Computed values

## sodium lanthanum chloride Na$_{3}$LaCl$_{6}$ (R$\bar{3}$), (11$\bar{2}$0) slab, 10.5 Å film
PBEsol+D3(BJ) results
electron affinity: 2.86 eV

## magnesium cadmium nitride Mg$_{2}$CdN$_{2}$ (I4/mmm), (110) slab, 8.8 Å film
DFT (LDA) results
electron affinity: 4.02 eV

## Ca$_{2}$MgPAs(100) slab (Cmc2$_{1}$), 8.4 Å film
DFT-PBEsol results
electron affinity: 3.07 eV

## Cu$_{2}$GeSe$_{3}$ (copper germanium selenide) (Cmc2$_{1}$), (100) slab, 5.8 Å film
HSEsol results
electron affinity: 4.16 eV

## cadmium hafnium fluoride CdHfF$_{6}$, (001) surface slab, about 8 Å thick, with Br for the outermost F
DFT-PBEsol results
electron affinity: 4.66 eV

## Rb2ReI6 (Fm-3m), (111) surface, 13.0 Å film
DFT (LDA) results
remark: not the ground state
electron affinity: 4.85 eV

## NaNiO6I (P312), (11-20) surface, 7.4 Å film
DFT-PBEsol results
electron affinity: 6.32 eV

## Pb$_{2}$SSe(100) slab (P4/nmm), 13.0 Å film
DFT-PBEsol results
electron affinity: 3.73 eV